At the PET-OMat-S (machine-learned potential) level, TaMoCoPt (P-1) shows a volume of 14.8 Å³ per atom.